[r²SCAN+rVV10] Ge₂P₂Se₅(01-14) (P-3m1, No. 164) (remark: perhaps lowered by a distortion): γ_surf = 0.2 J/m²